{"compound": "Ni1 Ru1 Si2", "space_group": "Pmn2_1", "method": "GGA-PBE", "atomic volume [Å^3/atom]": 13.0}